Simulation summary

[r2SCAN] reconstructed a-SiO2 surface with free OH groups, further modified with 4.1 HCl per nm², recoil ejection of SiCl2 from the surface, kick along the outward normal to the group SiCl2 as a whole, which has 2 Si-O bonds to the surface and whose Si lies 1.29 Å below the highest atom, 1.45 nm² cell at 0 K (remark: a learned potential made the glass): mean length of its Si-O bonds to the surface (before the kick) = 1.60 Å, mean Si-Cl bond length within the group (before the kick) = 2.02 Å, total Bader charge of the group (before the kick) = 1.62 e, Bader charge of the kicked Si (before the kick) = 3.09 e, mean Bader charge of the O bonded to it (before the kick) = -1.62 e